Calculated properties

B3LYP-D4/C-PCM with no outer waters predicts that the aqueous species Sr(C3H2O4)(OH)(H2O)5⁻ (roughly dodecahedral, singlet, ligand bound by 2 carboxyl O; ligand, in any protonation state: malonate) has a length of the shortest bond between Sr and a carboxyl O of the ligand of 2.593 Å, a Sr–O(ligand carboxyl) bond length (max.) of 2.601 Å, a shortest bond distance between strontium and an aqua ligand of 2.551 Å, a longest Sr–O(aqua) distance of 2.660 Å and a r(Sr-OH) of 3.056 Å.